Simulation summary

Q: What does HSE06@PBE give for zinc-blende GaP (space group F-43m)?
A: The computed E_gap is 2.30 eV.
As measured, GaP (F-43m) has a band gap of 2.26 eV (zinc blende, indirect).

Q: What does DFT-LDA give for a two-dimensional crystal of I1 In1 P1 Ta1 (space group P3m1) (2-layer)?
A: The computed E_gap is 0.00 eV.